Computed values

With r2SCAN, we obtain for HfNbMo$_4$ (F$\bar{4}$3m) a permittivity at 633 nm (ε1) of 6.3 and a permittivity at 633 nm (ε2) of 42.
Calculations on CuAmOS (P4/nmm) with r2SCAN yield a permittivity at 633 nm (ε1) of 7.0 and a permittivity at 633 nm (ε2) of 1.2.